PBEsol run on TiAl₂ (Cmmm), C at an interstitial site, with the a axis shorter than b (remark: not checked against measurements) finished: formation energy relative to that of C's most stable site (extreme Al-rich limit, where a native defect costs no energy) = 0.00 eV, formation energy relative to that of C's most stable site (extreme Ti-rich limit, where a native defect costs no energy) = 0.00 eV, formation energy relative to that of C's most stable site (chemical potentials midway between their two extremes) = 0.00 eV